DFT results

Crystal & Symmetry & System & Method & Remark & Result \\
\hline
bcc Fe & Im-3m & (110) surface, 5.9 Å film & RPBE & - & electronic DOS in a window of about ±0.2 eV centered on the Fermi energy 1.036 states/eV per atom; spin polarisation near the Fermi level -34.97 %; max. atomic spin moment ms 2.605 μB \\
CHgSeSi & R3m & ultrathin sheet, 4-layer & PBE+rVV10L & - & electronic DOS in a window of about ±0.2 eV centered on the Fermi energy 0.352 states/eV per atom \\
NbSSe & P63mc & ultrathin sheet, 3-layer & PBE+D3(BJ) & - & electronic DOS in a window of about ±0.2 eV centered on the Fermi energy 0.900 states/eV per atom \\
CoHfNiSi2 & I-4m2 & (100) face, 7.5 Å thick & RPBE & - & electronic DOS in a window of about ±0.2 eV centered on the Fermi energy 0.746 states/eV per atom \\
MoSi2-type AlAu2 & - & (001) face, 17.5 Å thick & r2SCAN & - & electronic DOS in a window of about ±0.2 eV centered on the Fermi energy 0.244 states/eV per atom \\
Ag & R-3m & (10-11) surface, 9.8 Å film & SCC-DFTB (tight binding) & - & electronic DOS in a window of about ±0.2 eV centered on the Fermi energy 0.337 states/eV per atom \\
C6Ta4TiW & C2/m & (010) face, 9.4 Å thick & PBE & - & electronic DOS in a window of about ±0.2 eV centered on the Fermi energy 0.388 states/eV per atom \\
hcp elemental ruthenium & P63/mmc & - & PBE & - & electronic DOS in a window of about ±0.2 eV centered on the Fermi energy 0.813 states/eV per atom; average Fermi velocity 6.684 10⁵ m/s \\
RuCoSi2 & P4/mmm & (110) surface, 8.1 Å film & PBEsol & - & electronic DOS in a window of about ±0.2 eV centered on the Fermi energy 0.393 states/eV per atom \\
Pt2Mo-type VNi2 & Immm & (010) surface, 5.3 Å film & r2SCAN & - & electronic DOS in a window of about ±0.2 eV centered on the Fermi energy 1.548 states/eV per atom \\
Y2Ni2Ge & - & (100) film, about 8 Å thick (on the ordered crystal's own axes) & LDA & - & electronic DOS in a window of about ±0.2 eV centered on the Fermi energy 0.724 states/eV per atom \\
body-centered cubic columbium & - & (001) face, 6.6 Å thick & optB86b-vdW & - & electronic DOS in a window of about ±0.2 eV centered on the Fermi energy 1.803 states/eV per atom \\
Ni2GeSi & P21/m & (001) surface, 17.3 Å film & PBE & - & electronic DOS in a window of about ±0.2 eV centered on the Fermi energy 0.366 states/eV per atom \\
TaW & Imma & (010) face, 4.6 Å thick & LDA & - & electronic DOS in a window of about ±0.2 eV centered on the Fermi energy 1.197 states/eV per atom \\
VMoN2 & P-3m1 & (10-10) surface, 9.6 Å film & r2SCAN & - & electronic DOS in a window of about ±0.2 eV centered on the Fermi energy 0.477 states/eV per atom \\
CoP2V & P63/mmc & - & PBE & - & electronic DOS in a window of about ±0.2 eV centered on the Fermi energy 0.590 states/eV per atom; Voigt–Reuss–Hill shear modulus 92.71 GPa; E_VRH 238.2 GPa; elastic stiffness constant C11 256.3 GPa; elastic stiffness constant C12 121.7 GPa; elastic stiffness constant C13 150.2 GPa \\
NiAs-type VP & P63/mmc & (10-10) surface, 10.9 Å film & MS2 & - & electronic DOS in a window of about ±0.2 eV centered on the Fermi energy 0.901 states/eV per atom \\
Ga2Zr & Cmmm & (010) face, 13.0 Å thick & vdW-DF-C09 & - & electronic DOS in a window of about ±0.2 eV centered on the Fermi energy 0.353 states/eV per atom \\
CoFe4 & C2/m & (100) face, 3.5 Å thick & r2SCAN & doubtful & electronic DOS in a window of about ±0.2 eV centered on the Fermi energy 1.861 states/eV per atom \\
NNbTa & P4/nmm & (100) face, 6.2 Å thick & PBEsol & - & electronic DOS in a window of about ±0.2 eV centered on the Fermi energy 0.810 states/eV per atom \\
ordered Ta0.5Nb0.5C & P-6m2 & - & PBEsol & - & electronic DOS in a window of about ±0.2 eV centered on the Fermi energy 0.840 states/eV per atom; average Fermi velocity 3.304 10⁵ m/s \\
AuSn2 & Fm-3m & (111) surface, 7.7 Å film & r2SCAN+SOC & - & electronic DOS in a window of about ±0.2 eV centered on the Fermi energy 0.366 states/eV per atom \\
W3GeSi5 & Fmm2 & (010) surface, 20.7 Å film & r2SCAN & - & electronic DOS in a window of about ±0.2 eV centered on the Fermi energy 0.327 states/eV per atom \\
ordered TiGe0.5Si1.5 & C2 & (100) face, 8.4 Å thick & BLYP & - & electronic DOS in a window of about ±0.2 eV centered on the Fermi energy 0.485 states/eV per atom \\